First-principles data

* hydroxylated m-HfO2(-111) slab with 2.3 singly coordinated and 2.3 bridge-bonded OH groups per nm² of surface, surface Hf atom (bonded to 6 O, and to N of the adsorbate; 1.8 Å below the adsorbate-free surface's top heavy atom; one of 2 alike) beside the adsorbed product of the step O-Zr(NMe2)3* + H2O → O-Zr(NMe2)2(OH)* + HNMe2 (earlier: Zr(NMe2)4 binds at O-H and loses NMe2 as HNMe2), coverage 0.76 per nm²: PBEsol ΔSCF on r2SCAN+rVV10 geometries (remark: its lab check passed, but had no case like this; its calibration, in a metal, may not carry over; the product may have lower forms; less sure for a transition metal in a compound) Hf 4f7/2 core-level binding energy (CLBE, from the surface's pre-adsorption vacuum level, aligned to one measured peak) 20.96 eV